Calculated properties

Task: estimate the r²SCAN result for a complex of interstitial oxygen and interstitial oxygen in HfZrO4 (HZO) (Pc, monoclinic) (orthorhombic (polar), alternately stacked (001) planes of Hf and Zr, defect charge +2, first site: O–Hf 2.04–2.13 Å (×2) and O–Zr 2.17 Å (×1), second site: O–Zr 2.04–2.16 Å (×2) and O–Hf 2.13 Å (×1)) (remark: such values missed their lab check, which had only other elements).
Answer: Zr 3d initial-state CLS (binding-energy scale, perfect-crystal reference) of one atom at a distance of 2.3 Å from the defect centre 0.20 eV, Zr 3d initial-state CLS (binding-energy scale, perfect-crystal reference) of one atom at a distance of 3.1 Å from the defect centre 0.30 eV and Zr 3d initial-state CLS (binding-energy scale, perfect-crystal reference) of one atom at a distance of 3.6 Å from the defect centre 0.48 eV